Calculated properties

Compound	Space group	Functional	Result
Li4TeO5	P-1	r²SCAN	calculated density 4.29 g/cm^3; E_hull (compound itself excluded from the hull) -45 meV per atom; cohesive energy per atom 4.19 eV per atom
tetragonal Li2Ca3Mg2F12	#142	r²SCAN	calculated density 2.93 g/cm^3; cohesive energy per atom 5.06 eV per atom
trigonal Ag2HfCl6	#162	PBEsol	calculated density 4.81 g/cm^3
orthorhombic LaSi2P2N7	#31	r²SCAN	calculated density 4.26 g/cm^3; E_hull (compound itself excluded from the hull) -10 meV per atom; cohesive energy per atom 5.65 eV per atom